First-principles data

Q: What does DFT (r2SCAN) give for beryllium in P6_3/mmc (in tension along [2-1-10], other stresses relaxed)?
A: The separation of the neighboring beryllium atoms pulled apart most under tensile loading to 0% strain is 2.263 Å, the separation of the neighboring beryllium atoms pulled apart most under tensile loading to 1% strain is 2.286 Å, the separation of the neighboring beryllium atoms pulled apart most under tensile loading to 2.5% strain is 2.320 Å, the separation of the neighboring beryllium atoms pulled apart most under tensile loading to 5% strain is 2.376 Å, the separation of the neighboring beryllium atoms pulled apart most under tensile loading to 7.5% strain is 2.433 Å and the separation of the neighboring beryllium atoms pulled apart most under tensile loading to 10% strain is 2.489 Å.